Simulation summary

crystal & system & method & remark & intrinsic coercive field for forward switching, from the steepest slope of the energy path [MV/cm] & intrinsic coercive field from the maximum slope of the switching path, backward [MV/cm] \\
\hline
Hf$_{0.5}$Zr$_{0.5}$O$_{2}$:Mg (Pca2₁, 3.12% cation-site substitution, 1.56% of O sites vacant for charge balance) & biaxially strained (-1%) (111) film, single Zr$_{16}$Hf$_{15}$MgO$_{63}$ SQS, coherent polarization reversal through the tetragonal structure & DFT-PBEsol & the same calculation in r2SCAN+rVV10 missed its lab check; real films switch at far lower fields & 11.3 & 10.1 \\
ZrO$_{2}$:Cr (Pca2₁, 12.5% cation-site substitution, 3.12% of O sites vacant for charge balance) & unstressed, one Zr$_{28}$Cr$_{4}$O$_{62}$ SQS, uniform polarization inversion, polar → tetragonal → reversed polar & DFT (LDA) & the same calculation in r2SCAN+rVV10 missed its lab check; the tetragonal structure is distorted; real films switch at far lower fields & 30.6 & 22.6 \\
polar orthorhombic (Pca21) HfO2 with Gd on 6.25% of the cation sites and Nb on 6.25% of the cation sites & stress-free, one quasi-random Hf28Gd2Nb2O64 cell, uniform polarization reversal with the polar and spacer layers swapping roles & r2SCAN+rVV10 & this method missed its lab check; another path to the same state is lower; real films switch at far lower fields & 14.3 & 14.7 \\
wurtzite-type Ga$_{0.75}$Sc$_{0.25}$N with lanthanum substituted on 8.33% of the cation sites & zero stress, one Ga$_{32}$Sc$_{12}$La$_{4}$N$_{48}$ SQS supercell, coherent switching path through the planar layered-hexagonal structure & DFT-PBEsol & the same calculation in r2SCAN+rVV10 missed its lab check; real films switch at far lower fields & 21.9 & 22.2 \\
polar orthorhombic (Pca21) ZrO2 with Y on 3.12% of the cation sites, Sc on 3.12% of the cation sites and compensating vacancies on 1.56% of the O sites & stress-free, one quasi-random Zr30YScO63 cell, uniform polarization reversal with oxygen crossing the cation planes, through Pbcm & r2SCAN+rVV10 & this method missed its lab check; real films switch at far lower fields & 14.9 & 14.2 \\
cerium-doped HfO$_{2}$ in the polar Pca2_1 phase, Ce on 6.25% of cation sites & -1% biaxially strained (001) film, disorder represented by a single Hf$_{30}$Ce$_{2}$O$_{64}$ SQS, concerted polarization flip via Pbcm as the oxygens pass between cations from one side of their plane to the other & r2SCAN+rVV10 & this method missed its lab check; real films switch at far lower fields & 19.7 & 19.6 \\
cerium-doped ZrO$_{2}$ in the polar Pca2_1 phase, Ce on 6.25% of cation sites & biaxially strained (-2%) (001) film, single Zr$_{30}$Ce$_{2}$O$_{64}$ SQS, coherent polarization reversal through the tetragonal structure & r2SCAN+rVV10 & this method missed its lab check; real films switch at far lower fields & 9.4 & 8.9 \\
germanium-doped Hf$_{0.5}$Zr$_{0.5}$O$_{2}$ in the polar Pca2_1 phase, Ge on 6.25% of cation sites & biaxially strained (-2%) (111) film, single Hf$_{15}$Zr$_{15}$Ge$_{2}$O$_{64}$ SQS, coherent polarization reversal by exchange of the polar and nonpolar spacer layers & DFT-r2SCAN & the same calculation in r2SCAN+rVV10 missed its lab check; real films switch at far lower fields & 9.1 & 6.6 \\
HfO$_{2}$:Sr (Pca2₁, 3.12% cation-site substitution, 1.56% of O sites vacant for charge balance) & +1% biaxially strained (111) film, disorder represented by a single Hf$_{31}$SrO$_{63}$ SQS, concerted polarization flip via Pbcm as the oxygens pass between cations from one side of their plane to the other & DFT (LDA) & the same calculation in r2SCAN+rVV10 missed its lab check; real films switch at far lower fields & 21.5 & 19.0 \\
polar orthorhombic Hf$_{0.5}$Zr$_{0.5}$O$_{2}$ (space group Pca2_1) with 3.12% of the cations replaced by Gd and 3.12% by Ta & stress-free cell, one SQS of composition Hf$_{15}$Zr$_{15}$GdTaO$_{64}$, uniform +P to -P reversal, polar ↔ spacer layers & DFT-r2SCAN & the same calculation in r2SCAN+rVV10 missed its lab check; another path to the same state is lower; real films switch at far lower fields & 11.5 & 12.3 \\
charge-compensated La/Ti co-doped polar orthorhombic Hf$_{0.5}$Zr$_{0.5}$O$_{2}$ (Pca2_1) with La on 6.25% and Ti on 3.12% of cation sites and vacancies on 1.56% of O sites & stress-free cell, one SQS of composition Zr$_{15}$Hf$_{14}$La$_{2}$TiO$_{63}$, uniform +P to -P reversal, polar ↔ spacer layers & DFT (LDA) & the same calculation in r2SCAN+rVV10 missed its lab check; real films switch at far lower fields & 9.2 & 8.7 \\
tellurium-doped HfO$_{2}$ in the polar Pca2_1 phase, Te on 6.25% of cation sites & stress-free cell, one SQS of composition Hf$_{30}$Te$_{2}$O$_{64}$, uniform +P to -P reversal, polar ↔ spacer layers & DFT-r2SCAN & the same calculation in r2SCAN+rVV10 missed its lab check; real films switch at far lower fields & 17.8 & 12.9 \\
wurtzite-type Zn$_{0.67}$Mg$_{0.33}$O with strontium substituted on 8.33% of the cation sites & zero stress, one Zn$_{28}$Mg$_{16}$Sr$_{4}$O$_{48}$ SQS supercell, coherent switching path through the planar layered-hexagonal structure & DFT-r2SCAN & the same calculation in r2SCAN+rVV10 missed its lab check; real films switch at far lower fields & 13.2 & 14.2 \\
cation–anion codoped Pca2₁ ZrO$_{2}$ (Sc on 12.5% of cation sites, F on 6.25% of anion sites) & unstressed, one Zr$_{28}$Sc$_{4}$O$_{60}$F$_{4}$ SQS, uniform polarization inversion, polar → tetragonal → reversed polar & DFT-PBEsol & the same calculation in r2SCAN+rVV10 missed its lab check; real films switch at far lower fields & 13.3 & 11.8 \\
polar orthorhombic HfO$_{2}$ (space group Pca2_1) with 6.25% of the cations replaced by Y and 6.25% by Ta & stress-free, single Hf$_{28}$Y$_{2}$Ta$_{2}$O$_{64}$ special quasirandom structure, collective polarization reversal through the Pbcm intermediate with oxygen crossing the cation planes & DFT-r2SCAN & the same calculation in r2SCAN+rVV10 missed its lab check; real films switch at far lower fields & 18.7 & 18.6 \\
wurtzite-type Al$_{0.67}$Sc$_{0.33}$N with gadolinium substituted on 12.5% of the cation sites & zero stress, one Al$_{26}$Sc$_{16}$Gd$_{6}$N$_{48}$ SQS supercell, coherent switching path through the planar layered-hexagonal structure & DFT-r2SCAN & the same calculation in r2SCAN+rVV10 missed its lab check; real films switch at far lower fields & 15.1 & 14.4 \\
wurtzite-type AlN with indium substituted on 16.7% of the cation sites & (0001) layer under equibiaxial strain of +1%, one Al$_{40}$In$_{8}$N$_{48}$ special quasi-random cell, domain-wall-free polarity inversion through the h-BN-like layered structure & r2SCAN+rVV10 & this method missed its lab check; real films switch at far lower fields & 35.6 & 35.6 \\
polar orthorhombic (Pca21) HfO2 with Sm on 6.25% of the cation sites and compensating vacancies on 1.56% of the O sites & stress-free, one quasi-random Hf30Sm2O63 cell, uniform polarization reversal through the tetragonal structure & DFT-r2SCAN & the same calculation in r2SCAN+rVV10 missed its lab check; the tetragonal structure is distorted; real films switch at far lower fields & 14.8 & 10.7 \\
Pca2_1 Hf$_{0.5}$Zr$_{0.5}$O$_{2}$:Mo with 12.5% Mo and 6.25% charge-compensating vacancies, both on the cation sublattice & stress-free, single Zr$_{14}$Hf$_{12}$Mo$_{4}$O$_{64}$ special quasirandom structure, collective polarization reversal through the Pbcm intermediate with oxygen crossing the cation planes & DFT-r2SCAN & the same calculation in r2SCAN+rVV10 missed its lab check; real films switch at far lower fields & 26.5 & 26.3 \\
polar orthorhombic ZrO$_{2}$ doped with 3.12% Ca (cation-site basis) with both compensating (1.56%) and uncompensated (1.56%) vacancies on the O sites & stress-free cell, one SQS of composition Zr$_{31}$CaO$_{62}$, uniform +P to -P reversal, polar ↔ spacer layers & DFT-r2SCAN & the same calculation in r2SCAN+rVV10 missed its lab check; real films switch at far lower fields & 7.8 & 4.5 \\
polar orthorhombic HfO$_{2}$ (space group Pca2_1) with 6.25% of the cations replaced by Y and 6.25% by Nb & stress-free cell, one SQS of composition Hf$_{28}$Y$_{2}$Nb$_{2}$O$_{64}$, uniform +P to -P reversal, polar ↔ spacer layers & DFT (LDA) & the same calculation in r2SCAN+rVV10 missed its lab check; another path to the same state is lower; real films switch at far lower fields & 18.9 & 19.2 \\
polar orthorhombic (Pca21) HfO2 with Cd on 3.12% of the cation sites and compensating vacancies on 1.56% of the O sites & stress-free, one quasi-random Hf31CdO63 cell, uniform polarization reversal with oxygen crossing the cation planes, through Pbcm & r2SCAN+rVV10 & this method missed its lab check; real films switch at far lower fields & 18.0 & 18.0 \\
cerium-doped ZrO$_{2}$ in the polar Pca2_1 phase, Ce on 6.25% of cation sites & stress-free cell, one SQS of composition Zr$_{30}$Ce$_{2}$O$_{64}$, uniform +P to -P reversal, polar ↔ spacer layers & DFT-PBEsol & the same calculation in r2SCAN+rVV10 missed its lab check; real films switch at far lower fields & 8.5 & 8.5 \\
tellurium-doped ZrO$_{2}$ in the polar Pca2_1 phase, Te on 6.25% of cation sites & stress-free cell, one SQS of composition Zr$_{30}$Te$_{2}$O$_{64}$, uniform +P to -P reversal, polar ↔ spacer layers & DFT-r2SCAN & the same calculation in r2SCAN+rVV10 missed its lab check; the saddle didn't fully converge; another path to the same state is lower; real films switch at far lower fields & 13.7 & 13.7 \\